Calculated properties

According to r2SCAN+rVV10, Bi4(O2)F10 in #2 has a bulk modulus of 53 GPa.